Simulation summary

Compound	System	Theory	Remark	Isotropic part of the ¹¹⁵In hyperfine interaction [MHz]	Anisotropic ¹¹⁵In hyperfine interaction constant b (A∥ = a + 2b) [MHz]
c-diindium trioxide	Mo–F complex (Mo(In)–F(i)), charge +1, spin 1/2, on the In site with 6 O at a mean 2.19 Å, about C1 symmetry, nucleus: In with 6 O at 2.16 to 2.25 Å, 3.42 Å from the atom with the most spin	HSE06 hybrid DFT	the isotropic part lacks core polarization	143	2.24